Calculated properties

According to GGA-PBEsol, a (001) film of CoNi2Al2 (thickness: approx. 7 Å, indexing: ordered cell) has a WF of 4.87 eV.

At the HSE06 level, a (001)-oriented Ti2Rh surface [I4/mmm] (9.7-Å-thick slab) shows a WF of 4.35 eV.

At the r2SCAN+SOC level, a (001)-oriented Ti2Sn surface [I4/mmm] (4.5-Å-thick slab) shows a WF of 3.36 eV.

At the optB88-vdW level, a (001)-oriented NbSi surface [P2_13] (5.0-Å-thick slab) shows a WF of 3.84 eV.

At the HSE12 level, a (101) film of CoAu5 (thickness ≈ 11 Å, indexed as {331} in the underlying cubic cell, Ag substituted for the outermost Au) shows a WF of 4.20 eV.

According to LDA, the (001) surface of YPo [Fm-3m] (15.6 Å film) has a WF of 3.53 eV.

At the GGA-PBEsol level, a (010)-oriented BaCaZn surface [C2/m] (8.9-Å-thick slab) shows a WF of 2.59 eV.

At the GGA-PBEsol level, the (0001) surface of Ca6Sn2O [P-3m1] (11.3 Å film) shows a WF of 3.28 eV.

At the optB88-vdW level, a (0001)-oriented Y2Pd6B surface [R-3m] (18.5-Å-thick slab) shows a WF of 4.14 eV.

At the GGA-PBEsol level, a (110) film of NbRh2Al (about 8 Å thick, with cadmium in place of the outermost aluminum) shows a WF of 4.58 eV.

At the GGA-PBEsol level, the (10-10) surface of Sc2FeCo3 [P63/mmc] (12.6 Å film) shows a WF of 3.45 eV.

At the vdW-DF3-opt1 level, a (010)-oriented Zr2Ta3Si4 surface [P2_1/c] (6.8-Å-thick slab) shows a WF of 3.88 eV.

According to r²SCAN, a (110)-oriented ScV4Ru5 surface [P4/mmm] (8.5-Å-thick slab) has a WF of 4.50 eV.

According to WC, a (001)-oriented Sc2NO surface [C2/c] (6.7-Å-thick slab) has a WF of 1.36 eV.

According to LDA, a (11-20)-oriented ordered InP0.25As0.75 surface [R-3m] (9.9-Å-thick slab) has a WF of 4.78 eV.

According to r2SCAN+rVV10, a (100)-oriented Hf2TaSi2 surface [P4/mbm] (10.2-Å-thick slab) has a WF of 4.07 eV.